Calculated properties

Task: estimate the HSE06 ΔSCF on r2SCAN+rVV10 geometries result for a surface O atom (bonded to Si, and to Al of the adsorbate; level with the adsorbate-free surface's top heavy atom; one of 2 alike) beside the adsorbed product of the step O-H* + O-AlEt2* → (O)2AlEt* + C2H6 (earlier: AlEt3 monomer binds at O-H and loses Et as C2H6) on amorphous SiO2 with 4.1 OH per nm² (coverage 0.69 per nm²) (remark: its lab check passed, but had no case like this; one small patch, and a learned potential made the glass; the surface is metastable, as it has a lower form; the product may have lower forms).
Answer: O 1s XPS peak position on a binding-energy scale zeroed at the adsorbate-free surface's vacuum level and calibrated with one measured line 537.62 eV and ΔBE(O 1s) vs. the substrate peak -0.55 eV

Task: estimate the PBEsol ΔSCF on r2SCAN+rVV10 geometries result for an O atom (bonded to H and C, and to Hf of the surface; donating an H bond to O) of intact adsorbed MeOH on amorphous HfO2 with 6.7 OH per nm² (coverage 0.84 per nm²) (remark: its lab check passed, but had no case like this; one small patch, and a learned potential made the glass).
Answer: O 1s XPS peak position on a binding-energy scale zeroed at the adsorbate-free surface's vacuum level and calibrated with one measured line 537.66 eV and ΔBE(O 1s) vs. the substrate peak 3.15 eV

Task: estimate the r2SCAN ΔSCF on r2SCAN+rVV10 geometries result for a surface O atom (bonded to 5 Al; 2.2 Å below the adsorbate-free surface's top heavy atom; one of 2 alike) beside reacted SiH2 (split into Si (on O) and 2 × H (on Al)) on bare, unpassivated (0001) surface of the α polymorph of Al2O3 (coverage = 0.73/nm2) (remark: its lab check passed, but had no case like this; other products may be lower).
Answer: O 1s XPS peak position on a binding-energy scale zeroed at the adsorbate-free surface's vacuum level and calibrated with one measured line 535.71 eV, ΔBE(O 1s) vs. the substrate peak 0.37 eV, O 1s initial-state shift vs. the substrate line 0.41 eV and O 1s XPS shift due to final-state effects, measured from the substrate's own peak -0.04 eV